Calculated properties

Formula & Space group & Functional & DOS within ~0.4 eV of E$_{F}$ [states/eV per atom] \\
\hline
NiWTi$_{2}$Si$_{4}$ & Pm, no. 6 & PBEsol & 0.428 \\